First-principles data

| Compound | Space group | System | Theory | Result | measured |
|---|---|---|---|---|---|
| tetragonal N<sub>2</sub>YZr | P4/nmm, no. 129 | - | r²SCAN | average surface energy of the equilibrium crystal shape 1.17 J m⁻²; largest {hkl} Wulff area fraction 63 %; degree of flatness of the equilibrium particle shape 1.17; particle elongation (Gibbs–Wulff construction) 1; Wadell sphericity of the Wulff polyhedron 0.80; formation energy of a 5 nm nanoparticle -1.785 eV atom⁻¹ | - |
| TiVO4 | Cmmm | - | r²SCAN | average surface energy of the equilibrium crystal shape 0.44 J m⁻²; largest {hkl} Wulff area fraction 48 %; degree of flatness of the equilibrium particle shape 1.32; particle elongation (Gibbs–Wulff construction) 3.02; Wadell sphericity of the Wulff polyhedron 0.72; formation energy of a 5 nm nanoparticle -2.893 eV atom⁻¹ | - |
| monoclinic CsCuS<sub>3</sub>Si | C2/m, no. 12 | - | r2SCAN+rVV10 | average surface energy of the equilibrium crystal shape 0.24 J m⁻²; largest {hkl} Wulff area fraction 51 %; degree of flatness of the equilibrium particle shape 1.01; particle elongation (Gibbs–Wulff construction) 2.48; Wadell sphericity of the Wulff polyhedron 0.81; formation energy of a 5 nm nanoparticle -0.866 eV atom⁻¹ | - |
| MgAl2O4 | Pnma | - | r²SCAN | average surface energy of the equilibrium crystal shape 1.57 J m⁻²; largest {hkl} Wulff area fraction 25 %; degree of flatness of the equilibrium particle shape 1.26; particle elongation (Gibbs–Wulff construction) 1; Wadell sphericity of the Wulff polyhedron 0.93; formation energy of a 5 nm nanoparticle -3.041 eV atom⁻¹ | MgAl2O4 (spinel, Fd-3m): mean surface energy 1.8 J/m² (surface enthalpy, derived indirectly, oxide melt solution calorimetry) |
| hexagonal Pt | P6<sub>3</sub>/mmc, no. 194 | - | r²SCAN | average surface energy of the equilibrium crystal shape 1.74 J m⁻²; degree of flatness of the equilibrium particle shape 1.01; particle elongation (Gibbs–Wulff construction) 1; Wadell sphericity of the Wulff polyhedron 0.93; formation energy of a 5 nm nanoparticle 0.237 eV atom⁻¹ | Pt (phase not stated): mean surface energy 2.28 J/m² (at melting point) |
| tetragonal InOTe<sub>2</sub>Ti<sub>2</sub> | P4/mmm, no. 123 | - | r²SCAN | average surface energy of the equilibrium crystal shape 0.28 J m⁻²; largest {hkl} Wulff area fraction 63 %; degree of flatness of the equilibrium particle shape 4.64; particle elongation (Gibbs–Wulff construction) 1; Wadell sphericity of the Wulff polyhedron 0.65; formation energy of a 5 nm nanoparticle -1.251 eV atom⁻¹ | - |
| tetragonal BrClP<sub>2</sub>Zn<sub>4</sub> | I-42m, no. 121 | face: (0 0 1) | r²SCAN | average surface energy of the equilibrium crystal shape 0.44 J m⁻²; largest {hkl} Wulff area fraction 36 %; degree of flatness of the equilibrium particle shape 1.7; particle elongation (Gibbs–Wulff construction) 1; Wadell sphericity of the Wulff polyhedron 0.90; formation energy of a 5 nm nanoparticle -0.532 eV atom⁻¹ | - |
| Li3LaPt2In2 | R-3m | - | r²SCAN | average surface energy of the equilibrium crystal shape 0.77 J m⁻²; largest {hkl} Wulff area fraction 29 %; degree of flatness of the equilibrium particle shape 1.43; particle elongation (Gibbs–Wulff construction) 1; Wadell sphericity of the Wulff polyhedron 0.94; formation energy of a 5 nm nanoparticle -0.580 eV atom⁻¹ | - |
| trigonal Ge<sub>2</sub>La<sub>4</sub>Na<sub>2</sub>Te<sub>3</sub> | P-3m1, no. 164 | - | r²SCAN | average surface energy of the equilibrium crystal shape 0.34 J m⁻²; largest {hkl} Wulff area fraction 52 %; degree of flatness of the equilibrium particle shape 2.43; particle elongation (Gibbs–Wulff construction) 1; Wadell sphericity of the Wulff polyhedron 0.74; formation energy of a 5 nm nanoparticle -1.242 eV atom⁻¹ | - |
| tetragonal SSeZr<sub>4</sub> | P4mm, no. 99 | - | r²SCAN | average surface energy of the equilibrium crystal shape 0.60 J m⁻²; largest {hkl} Wulff area fraction 69 %; degree of flatness of the equilibrium particle shape 4.25; particle elongation (Gibbs–Wulff construction) 1; Wadell sphericity of the Wulff polyhedron 0.64; formation energy of a 5 nm nanoparticle -0.922 eV atom⁻¹ | - |
| tetragonal Be<sub>22</sub>Cu<sub>20</sub>Ni<sub>4</sub>PbSn | P4mm, no. 99 | - | r²SCAN | average surface energy of the equilibrium crystal shape 0.74 J m⁻²; largest {hkl} Wulff area fraction 73 %; degree of flatness of the equilibrium particle shape 5.47; particle elongation (Gibbs–Wulff construction) 1; formation energy of a 5 nm nanoparticle -0.034 eV atom⁻¹ | - |
| tetragonal Cd<sub>2</sub>Mg<sub>5</sub>NiO<sub>8</sub> | P4/mmm, no. 123 | face: (0 0 1) | r2SCAN+U | average surface energy of the equilibrium crystal shape 0.70 J m⁻²; largest {hkl} Wulff area fraction 64 %; degree of flatness of the equilibrium particle shape 1.14; particle elongation (Gibbs–Wulff construction) 1; Wadell sphericity of the Wulff polyhedron 0.80; formation energy of a 5 nm nanoparticle -2.228 eV atom⁻¹ | - |